Computed values

Within PBEsol on HSE06 geometries, Fe incorporated on the Al sublattice in α-aluminum(III) oxide in R-3c (-1 charge state, S = 2, near-C1 symmetry) is found to have an integrated spin density summed over all Al sites of 0.03 electrons, an integrated spin density summed over all Fe sites of 3.52 electrons and an integrated spin density summed over all O sites of 0.45 electrons.